* Ti4MoB2HSe (space group I4/mcm): GGA-PBEsol shear modulus μ 144 GPa, Young's modulus of elasticity 347 GPa
* 8H-SiC (space group P63mc): r²SCAN shear modulus μ 202 GPa, Young's modulus of elasticity 467 GPa; vs lab value: SiC (phase not stated): shear modulus 168 GPa (298 K), Young's modulus 420 GPa (ceramic)